First-principles data

DFT (r2SCAN) run on Lu(SeO3)F (P2_1/m) finished: effective hole mass parallel to a = 1.0 m_e, hole effective mass perpendicular to the ab plane = 4.2 m_e, b-axis hole effective mass = 16 m_e